DFT results

Im-3m Cr(111) on Pnma PtSi(101) by r2SCAN+rVV10 => interface separation energy 4.01 J/m^2, shortest interatomic distance across the interface 2.42 Å, contact potential difference (CPD) -1.39 eV
Pna21 ZnSiN2(100) on P63mc ZnO(10-10) by r2SCAN+rVV10 => interface separation energy 3.26 J/m^2, shortest interatomic distance across the interface 1.71 Å, potential step due to the interface dipole 0.615 eV
F-43m BeTe(111)B on I-42d CaGeN2(110), fit 2 by r2SCAN+rVV10 => interface separation energy 1.33 J/m^2, shortest interatomic distance across the interface 1.55 Å, potential step due to the interface dipole 1.92 eV
cubic Ag(111) on an orthorhombic Sr3Sn2O7(001) substrate, coincidence cell 2 by r2SCAN+rVV10 (remark: this method failed a lab check: work of separation) => interface separation energy 1.01 J/m^2
orthorhombic BaAg2(011) on a cubic Cu(110) substrate, coincidence cell 3 by r2SCAN+rVV10 => interface separation energy 1.85 J/m^2, shortest interatomic distance across the interface 2.49 Å, contact potential difference (CPD) -2.22 eV
cubic CdF2(111) on a TiO2(110) (P42/mnm) substrate, coincidence cell 2 by r2SCAN+rVV10 => interface separation energy 1.07 J/m^2, shortest interatomic distance across the interface 1.97 Å, potential step due to the interface dipole -0.0195 eV
tetragonal InPS4(100) on a monoclinic CaAl4O7(100) substrate by r2SCAN+rVV10 => interface separation energy 0.604 J/m^2, shortest interatomic distance across the interface 2.11 Å, potential step due to the interface dipole 1.20 eV
CaF2(111)/Al(001) interface by r2SCAN+rVV10 (remark: this method failed a lab check: a work of adhesion's change between two substrates) => work of interfacial separation per unit area 0.350 J/m^2, work of adhesion (capped at twice the metal surface energy) 0.350 J/m^2, contact angle 135 °
orthorhombic SiS2(010) on a rhombohedral Al2O3(0001) substrate by r2SCAN+rVV10 => interface separation energy 0.361 J/m^2, shortest interatomic distance across the interface 2.61 Å, potential step due to the interface dipole -0.876 eV
tetragonal Sn(100) on a hexagonal Mo2GaC(10-10) substrate by r2SCAN+rVV10 => interface separation energy 1.43 J/m^2, shortest interatomic distance across the interface 2.44 Å, contact potential difference (CPD) -0.0785 eV
tetragonal Mo5Si3(110) on a cubic La(111) substrate by r2SCAN+rVV10 => interface separation energy 2.93 J/m^2, shortest interatomic distance across the interface 2.90 Å, contact potential difference (CPD) 1.20 eV
cubic Co2MnSi(110) on a cubic CuS2(100) substrate by r2SCAN+rVV10 => interface separation energy 1.87 J/m^2, shortest interatomic distance across the interface 2.18 Å, contact potential difference (CPD) -0.499 eV
Pm-3m Pd3Sn(100) on Pbca PdS2(001) by r2SCAN+rVV10 (remark: this method failed a lab check: work of separation) => interface separation energy 1.63 J/m^2
hexagonal Pd2Si(0001) on a trigonal BaMg2As2(0001) substrate by r2SCAN+rVV10 (remark: this method failed a lab check: work of separation) => interface separation energy 1.52 J/m^2
cubic BaS(100) on a hexagonal BN(0001) substrate by r2SCAN+rVV10 => interface separation energy 0.332 J/m^2, shortest interatomic distance across the interface 3.49 Å, potential step due to the interface dipole 0.222 eV
orthorhombic CuTe(001) on an orthorhombic Ca3VN3(010) substrate, coincidence cell 2 by r2SCAN+rVV10 (remark: this method failed a lab check: work of separation) => interface separation energy 0.662 J/m^2
cubic Pt(100) on a tetragonal TiAlN2(001) [rock salt (100)] substrate by r2SCAN+rVV10 => interface separation energy 4.63 J/m^2, shortest interatomic distance across the interface 2.41 Å, contact potential difference (CPD) 3.27 eV
trigonal MgI2(0001) on a rhombohedral RbLaO2(0001) substrate by r2SCAN+rVV10 => interface separation energy 0.154 J/m^2, shortest interatomic distance across the interface 3.76 Å, potential step due to the interface dipole 0.956 eV
I4/mcm Ta2Ni(211) on Fm-3m Cu(111), fit 4 by r2SCAN+rVV10 => interface separation energy 4.17 J/m^2, shortest interatomic distance across the interface 2.38 Å, contact potential difference (CPD) -0.691 eV
C-terminated WC(0001)/Sr(001) interface by r2SCAN+rVV10 => work of interfacial separation per unit area 3.08 J/m^2, work of adhesion (capped at twice the metal surface energy) 0.837 J/m^2, contact angle 0 °, interface spacing 1.85 Å
hexagonal NbSe2(0001) on a tetragonal Bi2O2Se(101) substrate by r2SCAN+rVV10 (remark: this method failed a lab check: work of separation) => interface separation energy 0.436 J/m^2
P63mc AlN(11-20) on Pnma BeAl2O4(101) by r2SCAN+rVV10 => interface separation energy 1.73 J/m^2, shortest interatomic distance across the interface 1.61 Å, potential step due to the interface dipole 0.969 eV
cubic HoTe(100) on a cubic InTe(100) substrate by r2SCAN+rVV10 => interface separation energy 1.54 J/m^2, shortest interatomic distance across the interface 3.11 Å, contact potential difference (CPD) -1.24 eV
monoclinic La2Si2O7(011) on a cubic CaF2(110) substrate by r2SCAN+rVV10 => interface separation energy 1.43 J/m^2, shortest interatomic distance across the interface 2.32 Å, potential step due to the interface dipole -1.10 eV
F-43m GaAs(100) on Fm-3m RbF(100) by r2SCAN+rVV10 => interface separation energy 0.542 J/m^2, shortest interatomic distance across the interface 2.05 Å, potential step due to the interface dipole 2.64 eV
Si-terminated La2SiO5(010)/Pt(111) interface by r2SCAN+rVV10 (remark: this method failed a lab check: a work of adhesion's change between two substrates) => work of interfacial separation per unit area 1.03 J/m^2, work of adhesion (capped at twice the metal surface energy) 1.03 J/m^2, contact angle 121 °
Cmcm CrB(010) on Cmcm VB(010), fit 3 by r2SCAN+rVV10 => interface separation energy 8.07 J/m^2, shortest interatomic distance across the interface 2.25 Å, contact potential difference (CPD) 0.113 eV
R-3m AgScO2(0001) on I-42d CuInS2(101) by r2SCAN+rVV10 => interface separation energy 1.46 J/m^2, shortest interatomic distance across the interface 1.89 Å, potential step due to the interface dipole -1.61 eV
Fd-3m LaRh2(111) on Fd-3m YRh2(111) by r2SCAN+rVV10 => interface separation energy 3.99 J/m^2, shortest interatomic distance across the interface 2.67 Å, contact potential difference (CPD) 0.624 eV
orthorhombic ZrO2(110) on a cubic Bi12GeO20(110) substrate by r2SCAN+rVV10 => interface separation energy 1.59 J/m^2, shortest interatomic distance across the interface 2.12 Å, potential step due to the interface dipole 0.263 eV
tetragonal AcOCl(001) on a cubic BaSnO3(100) substrate by r2SCAN+rVV10 => interface separation energy 0.611 J/m^2, shortest interatomic distance across the interface 2.68 Å, potential step due to the interface dipole -0.812 eV
Fm-3m Cu(111) on P-62m Pd2Si(0001) by r2SCAN+rVV10 => interface separation energy 3.00 J/m^2, shortest interatomic distance across the interface 2.50 Å, contact potential difference (CPD) 0.547 eV